formula; case; method; remark; reaction energy (each species adsorbed separately) [eV]
the reaction HI* → H* + I* on Mo(110) precovered with 8.9 Cl per nm²; 1.12 nm² cell; optB88-vdW//rev-vdW-DF2; "not checked against measurements; the layer rearranges into a higher form than its reference, and a lower one may exist"; -0.56